Simulation summary

* Cs2Mg3SnP4 (Ibam), temperature: 300: Boltzmann equation in r2SCAN directionally averaged lattice contribution to the thermal conductivity at 300 K (DFT, r2SCAN) 2.03 W/(m·K), minimum over directions of the lattice thermal conductivity κl at 300 K from r2SCAN Boltzmann transport 0.84 W/(m·K), anisotropy factor κ_lat(max)/κ_lat(min) at T = 300 K from the BTE with the r2SCAN meta-GGA 3.20, mean relative phonon linewidth at 300 K (BTE, r2SCAN) 1.48 %, wave-like tunneling fraction of the lattice thermal conductivity at 300 K from the Boltzmann transport equation with r2SCAN 7.74 %
* SrGeTeO6 (P312), temperature: 300: Boltzmann equation in r2SCAN directionally averaged lattice contribution to the thermal conductivity at 300 K (DFT, r2SCAN) 10.3 W/(m·K), minimum over directions of the lattice thermal conductivity κl at 300 K from r2SCAN Boltzmann transport 5.82 W/(m·K), anisotropy factor κ_lat(max)/κ_lat(min) at T = 300 K from the BTE with the r2SCAN meta-GGA 2.15, mean relative phonon linewidth at 300 K (BTE, r2SCAN) 1.10 %, wave-like tunneling fraction of the lattice thermal conductivity at 300 K from the Boltzmann transport equation with r2SCAN 2.00 %